First-principles data

compound & space group & case & functional & ionization energy [eV] \\
\hline
Sc2MoO6 (101) surface & P42/mnm & top layer ScO, then O, from the bulk band edges & HSE & 7.79 \\
Ta2O5 (010) surface & C2/m & top layer Ta2O5, then Ta2O5, from the bulk band edges & HSE & 7.68 \\
Cs2B12H12 (331) surface & Fm-3 & top layer H, then a half-occupied layer of H, BH (out of B2H), H (out of BH), B (out of BH), B (out of B2H), B, CsH, a half-occupied layer of H, B, B, H and B, from the bulk band edges & r²SCAN & 7.31 \\
Ba3ZnRu2O9 (10-10) surface & P63/mmc & top layer a half-occupied layer of Ba2Zn2, then O, from the bulk band edges & r²SCAN & 4.24 \\
C3H9F6N3O2V2 (010) surface & P2221 & top layer 2 H, then HC2 (out of H4C2), a half-occupied layer of H, a half-occupied layer of N, a half-occupied layer of H, 2 N, 3 H (out of H4C2), 2 F, C and 2 F, from the bulk band edges & HSE & 5.08 \\
Na2UTe2O10 (100) surface & C2/m & top layer Na, then O, from the bulk band edges & HSE & 6.39 \\
Cu2ZnSnSeS3 (11-1) surface & P1 & top layer Se, then CuZn, from the bulk band edges & HSE & 6.27 \\
Mg2HgTe3 (010) surface & Cc & top layer MgHgTe2, then Mg2Te2, from the bulk band edges & r²SCAN+rVV10 & 5.87 \\
BiGa2S4 (100) surface & P4/nnc & top layer 2 S, then BiGa2, from the bulk band edges & r²SCAN & 6.77 \\
Ba4TeSe2S (013) surface & Imma & top layer a half-occupied layer of Ba, then Se3S, from the bulk band edges & r²SCAN+rVV10 & 3.79 \\
PbBiO(AsO4) & C2/m & (001) surface, ending in O over As, from the bulk band edges & HSE & 8.59 \\
Ag8SnSe6 (110) surface & Pmn21 & top layer Se, then Ag, Ag and Ag, from the bulk band edges & r²SCAN & 5.52 \\